First-principles data

CpH adsorbed on Ni-terminated δ-Ni2Si(100) (axes b < a < c) | rev-vdW-DF2 | shortest C–Ni bond length between adsorbate and surface: 2.08 Å | length of the longest C-C bond within the adsorbed species: 1.52 Å
CH3CH(C)CH3* on Al/Ni-terminated NiAl(110) | rev-vdW-DF2 | shortest C–Ni bond length between adsorbate and surface: 1.95 Å | shortest C–Al bond length between adsorbate and surface: 2.15 Å | length of the longest C-C bond within the adsorbed species: 1.55 Å
CH3NHCH2C adsorbed on the Ni(111) surface | rev-vdW-DF2 | shortest C–Ni bond length between adsorbate and surface: 1.83 Å | shortest N–Ni bond length between adsorbate and surface: 2.08 Å | d_C–C of the adsorbed species: 1.50 Å | max. C-N bond length (adsorbate): 1.51 Å